First-principles data

* Sr2PdGa3 (Pmm2): r²SCAN average atomic basin volume of strontium from Bader analysis 20.4 Å³, average atomic basin volume of palladium from Bader analysis 29.9 Å³, average atomic basin volume of gallium from Bader analysis 26.8 Å³
* PtAu2Sn6 (P-31m, No. 162), Sn-119 Moessbauer spectrometry: r²SCAN Sn Mössbauer shift δ (w.r.t. CaSnO3 or SnO2) 2.30 mm/s, Mössbauer quadrupole splitting of tin 0.92 mm/s, electric field gradient V_zz at Sn -10.8 ×10²¹ V/m², electric field gradient asymmetry η at the tin nucleus 0.46
* Al4SnS7 (Pmn2_1, No. 31): r²SCAN elastic modulus c11 53.8 GPa, elastic modulus c12 15.0 GPa, elastic modulus c13 7.4 GPa, elastic modulus c22 47.9 GPa, elastic modulus c23 4.5 GPa, elastic modulus c33 71.6 GPa
* Sr3LaCu2O8 (Amm2, No. 38): r²SCAN shear modulus μ 70.8 GPa, Young modulus 181 GPa, Poisson's ratio ν 0.28, density 5.99 g cm⁻³, bulk modulus 134 GPa, universal anisotropy factor A_U 0.04
* MgIr5 (R32, No. 155): r²SCAN mean interband ε″ (800–2500 nm) 76
* RbMnScSe3 (Cmcm, No. 63): r2SCAN+rVV10 electron density-of-states effective mass 3.3 m_0, N_c at 300 K 1.5e+20 per cm³, energy offset of the next same-spin conduction band 0.05 eV, m_h* 2.5 m_0, m_h* (DOS) 5.6 m_0, effective density of states for holes at T = 300 K 3.3e+20 per cm³
* K5AgO2Te (P4/mmm, No. 123): r2SCAN+rVV10 electron effective mass 1.20 m_0
* Sc6Ni5Cu (Cmmm): r²SCAN formation enthalpy -0.43 eV per atom
* Ti5NbCo6 (Immm, No. 71): r²SCAN average volume per atom 13.6 Å³ per atom
* KCoAlCl6 (C2): r2SCAN+U+rVV10 average volume per atom 25.2 Å³ per atom
* Mg3Ir (P63/mmc): r²SCAN 5d orbital population per Ir atom (occupied states) 8.9, E_F-referenced center of mass of the occupied Ir 5d partial DOS -2.22 eV
* Fr2LiAmI6 (Fm-3m): r2SCAN+rVV10 average atomic basin volume of francium from Bader analysis 47.0 Å³, average atomic basin volume of lithium from Bader analysis 4.1 Å³, average atomic basin volume of americium from Bader analysis 21.8 Å³, average atomic basin volume of iodine from Bader analysis 51.9 Å³
* HfZnAl (Imma, No. 74): r²SCAN electric field gradient V_zz at Hf 2.73 ×10²¹ V/m², electric field gradient asymmetry η at the hafnium nucleus 0.62, absolute value of the nuclear quadrupole coupling constant of hafnium 222 MHz, highest Hf NQR frequency 45.7 MHz, electric field gradient V_zz at Zn 2.55 ×10²¹ V/m², electric field gradient asymmetry η at the zinc nucleus 0.09
* Sr3AgGa (Cmcm, No. 63): r2SCAN+rVV10 d_NN(Sr–Ga) 3.26 Å, d_NN(Sr–Ag) 3.31 Å
* Ag2SnF8 (C2/m): r2SCAN shifted to the HSE06 gap long-wavelength refractive index 1.71, high-frequency dielectric constant ε_∞ 2.93, 589 nm refractive index 1.82, long-wavelength refractive-index anisotropy 0.163, birefringence at 589 nm 0.187, direct optical absorption onset E_onset at 1 μm⁻¹ 2.71 eV
* Mg5Ag2In2 (Cmce, No. 64): r²SCAN formation enthalpy -0.07 eV per atom